Computed values

Ta (Im-3m), Br–vacancy complex, exposed to Br2 gas at 1 bar, equilibrium vacancy population, compound formation suppressed
functional: RPBE on rescaled r2SCAN geometries
remark: not checked against measurements
log10 of the equilibrium concentration of dissolved Br in atoms per host atom at 100 °C: -35.6
log10 of the equilibrium concentration of dissolved Br in atoms per host atom at 400 °C: -21.0
log10 of the equilibrium concentration of dissolved Br in atoms per host atom at 800 °C: -14.2

gas-phase dissociative electron attachment e⁻ + TePh2 → TePh + Ph⁻
functional: r2SCAN-D4//ωB97X-D3(BJ)
remark: not checked against measurements
thermochemical onset at 0 K: 1.61 eV

Mg-doped layered hexagonal BeO (16.7% of cation sites, layers held flat), stress-free, Be40Mg8O48 SQS supercell, one configuration
functional: r2SCAN+rVV10
remark: not checked against measurements
energy referenced to the wurtzite polymorph: 252.4 meV per formula unit

Ga2O3 (amorphous), O atom (bonded to 3 Ga at 1.83 to 1.91 Å) (the highest in coupling of 5 such), non-defective cell, melt-quench realization 5
functional: LAK on r2SCAN geometries
remark: such values missed their lab check; a learned potential made the glass
oxygen-17 quadrupolar coupling C_Q: 6.06 MHz

a-SiO2, surface OH number density = 4.1 per nm², etch step (*O)2Si(OH)2 + HF(g) + HF(g) → (*O)2SiF(OH) + HF(g) + H2O(g) (HF replacing OH, with a second HF as the proton's relay), initial d(Si–O) = 1.60, 1.63, 1.64, 1.64 Å at one Si site, 1.45 nm² supercell
functional: rev-vdW-DF2//r2SCAN+rVV10
remark: r2SCAN+rVV10 missed its lab check on barriers; a higher saddle may lie on the way; one patch of a glass that a learned potential made; one site of one small amorphous model; the surface is metastable, as it has a lower form
E(TS) − E(adsorbed state): 0.81 eV
transition-state energy relative to the separated reactants: -0.44 eV
reverse barrier height referenced to the adsorbed products: 0.50 eV
max_(i<j) (E_j − E_i) along the reaction path, including desorption: 1.12 eV

second transition state in the aqueous oxidation of the Ge-Si bond of GeH2F-SiH3 (a cluster model of SiGe) by peracetic acid, 3 further explicit waters, etchant at 1 mol/L, multistep oxidation; at this point: Ge-O forms, Ge-Si breaks, O-O breaks and H transfer
functional: ωB97M-V/SMD//B3LYP-D4
Wiberg bond index of the Ge–Si bond to the leaving group: 0.72
charge of the central Ge in Knizia's intrinsic atomic orbital scheme: 0.58 e
IAO-derived partial atomic charge on the Si being displaced: 0.70 e
WBI(Ge–O, forming): 0.15

amorphous indium zinc oxide with an atomic In:Zn ratio of 5:1, In atom (bonded to 5 O; 3.00 Å from the defect) at an O vacancy with one H 2.3 Å away (charge -1; as H on metal; the missing O was bonded to 1 In and 2 Zn; the metals nearest to the vacant site are Zn at 1.5 Å, Zn at 1.6 Å, In at 1.8 Å, In at 3.0 Å and In at 3.7 Å)
functional: r2SCAN
remark: not checked against measurements; a learned potential made the glass; it may ionize in a larger cell; metals trap two of the electrons, and in HSE06 such forms are almost never as stable as charge +1; without the cell's charged background, about 0.2 eV higher per unit of positive charge; with the core hole its sign may differ
ΔE_B(In 1s, initial state) with respect to the pristine-film In average: 0.36 eV
initial-state contribution to the In 1s binding energy shift, referenced to the same atom with no defect present: 0.02 eV

transition state for the gas-phase protolysis reaction SiH3N(CH3)2 + PH3 → PH2SiH3 + HN(CH3)2, singlet pathway
functional: ωB97X-D3(BJ)
d(H–N) of the forming bond: 1.12 angstrom
Mayer bond index for the forming H-N bond: 0.63

NH2/NH-terminated amorphous Si3N4 after structural rearrangement, one impact of a neutral 50 eV Ar atom, incidence angle 55° to the normal, impact parameters 1.34 Å (H, 2.4 Å below the top) and 1.36 Å (N, 3.0 Å below the top), 0 K
functional: r2SCAN molecular dynamics
remark: one trajectory, not a mean; a learned potential made the glass
end-of-run kinetic energy of the non-escaping atoms at t = 283 fs: 9.70 eV
net potential energy gained by the end of the 283 fs simulation: 13.48 eV
E_diss (damping into the surrounding solid, end of the 283 fs run): 14.88 eV

IrCp(CO)2 adsorbed on Ir(211) precovered with 7.7 NH per nm², 1.82 nm² cell
functional: RPBE//rev-vdW-DF2
remark: the same calculation in rev-vdW-DF2 missed its lab check on clean surfaces; an adsorbate's ring lies on the surface, and has nearly left its metal; a pose with a barely broken bond is lower; an adsorbed state may be short-lived; it may split as it lands
E_ads − E_ads(clean surface), positive if weaker: 2.46 eV

MgSe8Zn7 (F-43m), Ir_Mg, atomically ordered alloy, each species in equilibrium with its pure elemental phase
functional: rev-vdW-DF2 with HSE06 band edges
remark: not checked against measurements
defect formation energy at mid-gap: 4.83 eV
stable charge state q at midgap E_F: 0.00 e

amorphous gallium zinc oxide with an atomic Ga:Zn ratio of 2:1, O atom (neighbours Ga at 1.87 Å (which has 4 O), Ga at 1.87 Å (4 O), Zn at 1.92 Å (4 O); 3.9 Å from the defect) at an O vacancy (charge 0; the missing O was bonded to 3 Ga; nearest metals Ga at 1.4 Å, Ga at 2.2 Å, Ga at 2.8 Å, Zn at 3.3 Å and Ga at 3.3 Å)
functional: HSE06 on r2SCAN geometries
remark: such values missed their lab check; a learned potential made the glass
oxygen-17 quadrupolar coupling C_Q: 7.18 MHz
asymmetry parameter η of the electric field gradient tensor: 0.42

rock salt ZnO with Y on 12.5% of the cation sites and compensating vacancies on 6.25% of the cation sites, stress-free, one quasi-random Zn39Y6O48 cell
functional: LDA
remark: not checked against measurements
a lattice parameter: 4.296 angstrom

reaction Ni(tmeda)Cl2(g) + chd(g) → Ni(s) + tmeda(g) + C6H6(g) + 2 HCl(g), chd: 1,3-cyclohexadiene, tmeda: tetramethylethylenediamine
functional: optB88-vdW//rev-vdW-DF2
remark: this method missed its lab check, putting depositions too far uphill
reaction energy (electronic): 0.61 eV
Δ_rG at 200 °C, p_i = 1 bar for every gas: -1.12 eV
Δ_rG at 300 °C, p_i = 1 bar for every gas: -1.42 eV
Δ_rG at 400 °C, p_i = 1 bar for every gas: -1.72 eV

uncovered (0001) face of ruthenium, band of the rock of CH3 bonded to C (2 modes per cell) at the reacting site before the step Et* → CH2=CH2* + H* (earlier: Et is adsorbed alone), cell covering 1.0 square nanometres
functional: rev-vdW-DF2
remark: not checked against measurements
out-of-plane IR intensity per cell: 0.7 km/mol

monoclinic HfO2, Ba_Hf–V_O pair, charge -1, spin 1/2, on the O site with 3 Hf at a mean 2.08 Å, about C1 symmetry, nucleus: Hf with 6 O at 2.07 to 2.19 Å, with the most spin
functional: PBEsol on HSE06 geometries
remark: hardly checked against measurements for such a metal; the orbital term is left out, and may be large; the isotropic part lacks core polarization
isotropic hyperfine coupling constant of ¹⁷⁷Hf: 232 MHz
dipolar ¹⁷⁷Hf hyperfine coupling constant T (A∥ = a_iso + 2T): 15.1 MHz

bare W(110), one impact of a neutral 75 eV Ar atom, incident along the normal, on a line that passes 0.87 Å from W at the top and 0.84 Å from W 2.1 Å below the top, slab at 0 K, depths below the host's highest atom, negative above it
functional: r2SCAN molecular dynamics
remark: one trajectory, not a mean
instantaneous separation r between the projectile and its nearest neighbour at 0.7 fs: 4.26 angstrom
instantaneous separation r between the projectile and its nearest neighbour at 4.1 fs: 3.63 angstrom
instantaneous separation r between the projectile and its nearest neighbour at 7.5 fs: 3.00 angstrom
instantaneous separation r between the projectile and its nearest neighbour at 10.9 fs: 2.39 angstrom
instantaneous separation r between the projectile and its nearest neighbour at 14.4 fs: 1.80 angstrom
instantaneous separation r between the projectile and its nearest neighbour at 18.4 fs: 1.37 angstrom

an extra Ir atom in borosilicate glass with four B to 15 Si, charge +1, Fermi level at mid-gap, mean over cells' lowest sites
functional: DD-PBE0 on r2SCAN geometries
remark: not checked against measurements; the glass is a bond-switching model
solution energy relative to a free Ir atom: -1.15 eV

HfZrO4 (Pc), N on O's site next to Ta on Hf's site, polar orthorhombic phase, Hf and Zr in alternate (001) planes, charge -1, spin 1/2, on the O site with 2 Hf and 2 Zr at a mean 2.19 Å, about C1 symmetry, nucleus: Zr with 7 O at 2.04 to 2.25 Å, 3.46 Å from the atom with the most spin
functional: DD-PBE0 on HSE06 geometries
remark: not checked against measurements
⁹¹Zr nuclear quadrupole coupling constant (NQCC): -17.4 MHz

a bilayer of GaSe-type In2SSe (Se-In-In-S from the bottom) on GaSe-type In2SSe (S-In-In-Se from the bottom) in AbbA BccB stacking, sites lettered from the bottom, anions in capitals
functional: r2SCAN+rVV10
remark: not checked against measurements
VBM relative to the vacuum level above (at 0.19 of the way from Γ to K): -6.241 eV
layer 1 contribution to the VBM (layers counted from the bottom): 50 %
layer 2 contribution to the VBM (layers counted from the bottom): 50 %
CBM at Γ vs. vacuum (top surface): -4.592 eV
fraction of the CBM state localized on layer 1 from the bottom: 49 %
fraction of the CBM state localized on layer 2 from the bottom: 51 %

H⁺ attached to O at the 180° (110) DW in polar o-phase Hf0.5Zr0.5O2 (Pca2_1), tetragonal pattern switched across the wall, aligned polar layers, cations layer-ordered with planes alternating along c, charge state +1, defect position (0.25, 0.75, 0.25) relative to the non-polar parent cell, O site of coordination 3, one defect per 74 Å² of wall, oxygen moving across the cation plane as the wall steps
functional: r2SCAN on r2SCAN+rVV10 geometries
remark: not checked against measurements; depends on the cell's width; uncorrected for its images' field, which can attract the wall
migration barrier for the domain-wall step through the defect, easier direction: 0.181 eV
E_a for the wall step through the defect, harder direction: 0.273 eV
overall DW propagation barrier across the defect site (easier direction): 0.410 eV
largest overall uphill energy for the domain wall to get past the defect, harder of the two directions: 0.411 eV

Si2Ti (Cmcm), Ge_i
functional: optB86b-vdW on r2SCAN geometries
remark: not checked against measurements; it pushes an atom of Si off its site
dissolution energy of Ge, referenced to bulk Ge: 4.59 eV

reaction Ni(CH2CHCH2)(Cp)* → Ni(CH2CHCH2)* + (Cp)* on Ni-terminated δ-Ni2Si(100) (axes b < a < c) precovered with 7.6 H per nm², 1.05 nm² of surface per periodic cell
functional: rev-vdW-DF2
remark: the layer rearranges into a higher form than its reference, and a lower one may exist
d_TS(Ni-C), breaking bond: 2.35 angstrom
absolute value of the transition-state imaginary frequency, frozen slab: 26 cm^-1
total net Bader charge of the adsorbed species in the TS geometry: -0.49 e
zero-point energy correction to the forward activation energy: -0.03 eV

Sn on Si's site near the interface of SiO2 on Si0.75Ge0.25(001) strained to Si, site in the amorphous SiO2 film, 1.1 Å off interface 1, CN = 4 (O)
functional: HISS
remark: one site in one model; shallow levels aren't counted
thermodynamically stable charge state for all Fermi levels in the Si0.75Ge0.25 gap: 0.00 e